When CpH adsorbed on Ru(0001), with a full layer of H in fcc hollows (molecular adsorbate, areal density 0.99 nm⁻²) is calculated with r²SCAN+rVV10, the minimum nonbonded H(ads)···Ru(surf) distance is 3.03 Å.